Simulation summary

La2MgPt3P4 (P-4m2); r2SCAN; real part ε1 of the complex permittivity for 633 nm light: 6.3; imaginary part of the dielectric constant at a wavelength of 633 nm: 14
orthorhombic Sr₃Ag₃Au₈ (#71); r2SCAN; real part ε1 of the complex permittivity for 633 nm light: -10; imaginary part of the dielectric constant at a wavelength of 633 nm: 12
tetragonal CaY₂Ge₂ (#127); r2SCAN; real part ε1 of the complex permittivity for 633 nm light: 8.2; imaginary part of the dielectric constant at a wavelength of 633 nm: 18
orthorhombic TbRuGe (#62); r2SCAN; real part ε1 of the complex permittivity for 633 nm light: 2.6; imaginary part of the dielectric constant at a wavelength of 633 nm: 17
rhombohedral La₆RuIrPt₂ (#146); r2SCAN; real part ε1 of the complex permittivity for 633 nm light: 0.76; imaginary part of the dielectric constant at a wavelength of 633 nm: 17
orthorhombic La₆CuAu₅ (#71); r2SCAN; real part ε1 of the complex permittivity for 633 nm light: -4.3; imaginary part of the dielectric constant at a wavelength of 633 nm: 19
tetragonal SrCu₂Ge₂ (#129); r2SCAN; real part ε1 of the complex permittivity for 633 nm light: -9.1; imaginary part of the dielectric constant at a wavelength of 633 nm: 7.9
HfZr4Cu (P4/mmm); r2SCAN; real part ε1 of the complex permittivity for 633 nm light: -7.0; imaginary part of the dielectric constant at a wavelength of 633 nm: 18
La4GaBiN (Cmcm); r2SCAN+rVV10; real part ε1 of the complex permittivity for 633 nm light: 2.6; imaginary part of the dielectric constant at a wavelength of 633 nm: 12
cubic Sr₃Ni₄Ga₄ (#217); r2SCAN; real part ε1 of the complex permittivity for 633 nm light: -0.93; imaginary part of the dielectric constant at a wavelength of 633 nm: 15
hexagonal copper(II) sulphide (#186); r2SCAN; real part ε1 of the complex permittivity for 633 nm light: -5.6; imaginary part of the dielectric constant at a wavelength of 633 nm: 1.2
monoclinic Co₂Sn₅ (#15); r2SCAN; real part ε1 of the complex permittivity for 633 nm light: 9.1; imaginary part of the dielectric constant at a wavelength of 633 nm: 30